## monoclinic HfO2 (P21/c), Mg on Hf's site next to Si on Hf's site, charge -1, spin 1/2, about C1 symmetry, nucleus: Hf with 7 O at 2.00 to 2.26 Å, 2.2 Å from the atom with the most spin
HSE06 results
remark: this charge is never the stable one; the isotropic part lacks core polarization
isotropic ¹⁷⁷Hf hyperfine coupling a: -21.1 MHz
axial ¹⁷⁷Hf hyperfine coupling b (A∥ = a + 2b): -0.66 MHz